Calculated properties

compound & system & functional & remark & log10 uptake-rate ratio, Cu(111) over HfO$_{2}$, at 150 °C (lower bound) & log10 uptake-rate ratio, Cu(111) over HfO$_{2}$, at 250 °C (lower bound) & log10 uptake-rate ratio, Cu(111) over HfO$_{2}$, at 350 °C (lower bound) & upper bound of log_10(r_Cu(111)/r_HfO$_{2}$), r = uptake rate, at 150 °C & upper bound of log_10(r_Cu(111)/r_HfO$_{2}$), r = uptake rate, at 250 °C & upper bound of log_10(r_Cu(111)/r_HfO$_{2}$), r = uptake rate, at 350 °C \\
\hline
Cu(111) (clean) vs. a-HfO$_{2}$ (6.7 OH nm⁻²) & initial uptake of trichloro(cyclopentadienyl)hafnium after the inhibitor bis(dimethylamino)dimethylsilane (100 Pa; a layer with a one-molecule gap in each cell wherever it stays), precursor pressure at the surface 10 Pa & transition-state theory on r2SCAN+rVV10 (no better than guessing on published processes) & this method missed its lab check on sticking probabilities; first steps on ideal surfaces, not a film's selectivity; one patch of a glass that a learned potential made; the limits are for a further step that takes 1 s or no time; this approach missed its lab check on selectivity; uptake on HfO2 may be too high & -2.9 & -5.7 & -7.1 & 0.0 & 0.1 & 0.5 \\